Computed values

## α-cristobalite SiO2(101) with a single-silanol density of 4.9 nm⁻², band of the O-H stretch of hydrogen-bonded OH bonded to Si (one mode per cell) at the reacting site after the step O-HfCl3* + H2O2 → O-HfCl2(OOH)* + HCl (earlier: HfCl4 binds at O-H and loses Cl as HCl), cell area 1.6 nm²
PBEsol results
remark: not checked against measurements; the product may have lower forms; rough, from few k-points
in-plane infrared intensity Ix + Iy per cell: 1500 km/mol

## Si(100)-(2×1)-H phase with all dimers doubly occupied as H–Si–Si–H, band of the skeletal bend at Si bonded to B and three Si (mixed with the torsion of BH2 bonded to B; motion of the slab's own bonds; one mode per cell) at the reacting site after the step Si-H* + B2H6 → Si-B2H5* + H2, cell area 1.2 nm²
PBEsol results
remark: not checked against measurements; the product may have lower forms
out-of-plane IR intensity per cell: 0.1 km/mol

## (0001) face of beta-Si3N4 carrying 6.0 NH2 sites and 6.0 NH sites per nm², band of the twist of NH2 bonded to Hf and Si (mixed with the rock of NH2 bonded to Hf and Si; one mode per cell) at the reacting site before the step N-Hf(NH2)(NEtMe)2* + NH3 → N-Hf(NH2)2(NEtMe)* + HNEtMe (earlier: Hf(NEtMe)4 binds at N-H and loses NEtMe as HNEtMe, then NH3 replaces the grafted group's NEtMe with NH2, releasing HNEtMe), cell area 1.5 nm²
PBEsol results
remark: not checked against measurements; rough, from few k-points
in-plane infrared intensity Ix + Iy per cell: 220 km/mol

## a-InGaZnO4 terminated by OH at an areal density of 6.9 nm⁻², band of the Ga-O stretch of OH bonded to Ga (one mode per cell) at the reacting site before the step O-H* + SiH3(NiPr2) → O-SiH3* + HNiPr2, cell area 1.2 nm²
PBEsol results
remark: not checked against measurements; one small patch, and a learned potential made the glass
out-of-plane IR intensity per cell: 19 km/mol